{"compound": "Hf2ON2", "space_group": "P1", "method": "r2SCAN", "electronic contribution to the dielectric constant": 6.46, "ε_ion": 17.8, "refractive index (RI)": 2.54, "birefringence magnitude": 0.040, "normal-incidence reflectivity from ε∞": 0.190, "electronic polarizability [Å³ per formula unit]": 9.78}
{"compound": "Ta3AsP6O24", "space_group": "R3", "method": "r2SCAN", "longitudinal piezoelectric e constant maximised over direction [C m⁻²]": 0.97, "largest longitudinal piezoelectric charge coefficient [pC/N]": 12.1, "largest shear component of the piezoelectric strain tensor [pC/N]": 23.9, "absolute value of the hydrostatic piezoelectric charge coefficient [pC/N]": 0.2, "piezoelectric voltage constant g33 maximized over crystal orientation [mV m/N]": 64.4, "maximum thickness-mode electromechanical coupling coefficient k_t² [%]": 4.9}
{"compound": "RhSbO4", "space_group": "I4_1md", "method": "r2SCAN", "Fröhlich coupling constant α for electrons": 0.736, "e⁻ polaron binding energy [meV]": 41, "polaronic electron mass [m₀]": 0.53, "Fröhlich coupling constant α for holes": 1.76, "polaron binding energy Ep (holes) [meV]": 99, "effective mass of the hole polaron [m₀]": 3.8}
{"compound": "BiGaO3", "space_group": "P4mm", "method": "r2SCAN", "remark": "has imaginary modes", "electronic contribution to the dielectric constant": 5.33, "refractive index (RI)": 2.31, "birefringence magnitude": 0.260, "normal-incidence reflectivity from ε∞": 0.157, "electronic polarizability [Å³ per formula unit]": 9.04, "maximum polar-mode LO frequency ωLO [cm⁻¹]": 704}